crystal & space group & case & method & remark & result \\
\hline
DyCuSb2 & P4/nmm & (001) surface, ending in 2 Sb over Dy and, on the other side, ending in Dy over Sb & DFT (r2SCAN) & - & avg. surface energy γs 0.94 J/m2; directionally averaged mean tensile surface stress f -0.1 N/m \\
beta-Ga₂O₃ & C2/m & complex of a N atom occupying an O lattice site and a Ti atom occupying a Ga lattice site & DFT (r2SCAN) & N_O–Ti_Ga(+4) may not be converged & (2+/4+) defect level above the top of the valence band -0.45 eV \\
V₃Si₀.₅Ga₀.₅ & Pm3̄n & disordered solid solution & DFT (r2SCAN) & - & average V–Si bond length 2.62 Å; average V–Ga bond length 2.67 Å \\
Ga₃AlO₆(011) surface & P1̄ & Ga termination above O, from the bulk band edges & hybrid DFT (HSE06) & - & ionization potential 9.06 eV \\
NaFe(SO4)F·2H2O & P21/m & (101) surface, ending in 2 H over 2 H, 2 O, O and NaS, from the bulk band edges & r²SCAN+U & - & ionization potential 4.60 eV \\
HfTeSe(100) surface & C2/m & Te termination above Se & r²SCAN+rVV10 & - & shift of the outer Te atoms toward the vacuum, relative to the slab midplane 0.01 Å \\
InS & Pnnm & O atom occupying a S lattice site, under the most favorable growth conditions for the defect & r²SCAN with HSE06 band edges & - & defect formation energy with EF halfway between the VBM and CBM 0.49 eV \\
YNi2Si2 & I4/mmm & (001) surface, ending in Y over Si & DFT (r2SCAN) & - & electron work function 3.01 eV \\
LaAgTeS(101̄7) surface & R3̄m & S termination above Te & r²SCAN+rVV10 & - & energy of occupied surface states above the valence band maximum 0.19 eV; tensile surface stress τ averaged over in-plane directions 0.4 N/m \\
rock salt MgO & - & diffusion of interstitial Co, singly positive, unpaired electrons: 2 & DFT (r2SCAN) & this method missed its lab check & E_mig for diffusion in three dimensions 0.28 eV \\
Cd₂BeO₃ & Cmc2₁ & vacant Be site, under the most favorable growth conditions for the defect & r²SCAN with HSE06 band edges & further charges may be stable & energy of formation for net charge +4 with the electron chemical potential at the VBM 2.76 eV; energy of formation for net charge +3 with the electron chemical potential at the VBM 2.35 eV; energy of formation for net charge +2 with the electron chemical potential at the VBM 2.20 eV; energy of formation for net charge +1 with the electron chemical potential at the VBM 3.09 eV; energy of formation for net charge 0 with the electron chemical potential at the VBM 3.83 eV; energy of formation for net charge -2 with the electron chemical potential at the VBM 6.99 eV \\
TiFe₆Ge₆(101̄0) surface & P6/mmm & 2 Ge termination above 4 Fe & DFT (r2SCAN) & - & electron work function 4.58 eV \\
Ag₂MgSiS₄ & I4̄ & Li atom occupying a Mg lattice site, under the most favorable growth conditions for the defect & r²SCAN with HSE06 band edges & - & defect formation energy with EF halfway between the VBM and CBM -0.34 eV \\
C18H32MnN2O8P2 & P-1 & (111) surface, ending in half a plane of H over H & r²SCAN+rVV10 & - & surface formation energy 0.16 J/m2 \\
Cu₂Al₂TeSe₃ & C2 & vacant Te site & r²SCAN with HSE06 band edges & - & (0/2+) defect level above the top of the valence band 0.65 eV; (0/2+) defect level below the bottom of the conduction band 1.44 eV; acceptor ionization energy (1-/0) 1.27 eV; (1-/0) defect level below the bottom of the conduction band 0.82 eV; (2-/1-) defect level above the top of the valence band 1.88 eV; (2-/1-) defect level below the bottom of the conduction band 0.21 eV \\
DyZnPO & R-3m & (10-11) surface, ending in Zn over P and O & DFT (r2SCAN) & - & shift of the outer Zn atoms toward the vacuum, relative to the slab midplane -0.85 Å \\